Computed values

reaction Ru(acac)* + O* → Ru* + CH3C(O)2CHC(CH3)O* on Ru(0001), acac: acetylacetonate
functional: rev-vdW-DF2
remark: this method missed its lab check; the saddle is only one stage's, and another may be higher; DFT didn't follow the whole path
activation energy relative to the separately adsorbed reactants: 1.67 eV

monoclinic ZrO₂ [P2₁/c, monoclinic], pair made of a H interstitial and an O-site vacancy, energetically preferred configuration in each charge state
functional: DFT-r2SCAN
remark: not checked against measurements
relaxation volume in charge state -1 with the Fermi level at the valence band maximum: 2.4 Å^3
relaxation volume at charge -1, Fermi level at the bottom of the conduction band: 2.2 Å^3
rate of change of the formation energy with equibiaxial tensile strain in (001), charge -1, Fermi level at the top of the valence band: -67 meV/%
first derivative of the defect formation energy with respect to tensile strain, [100] uniaxial stress, q = -1, Fermi level pinned at the top of the valence band: -81 meV/%

gas-phase reaction SbH2(iPr) → SbH + C3H8
functional: ωB97M(2)//PBE0-D3(BJ)
remark: not checked against measurements
enthalpy change of the reaction at 298 K: 67.3 kJ mol⁻¹

NiAl(110) + 4.3 F/nm² (adsorbed on the bare surface), reaction F(g) → F(surface), in-plane supercell area: 0.92 nm2
functional: r2SCAN+rVV10
remark: this method missed its lab check; a rebuilt layer, which a real surface needn't reach
ΔE_r averaged over coverage from 0 to this value: -4.99 eV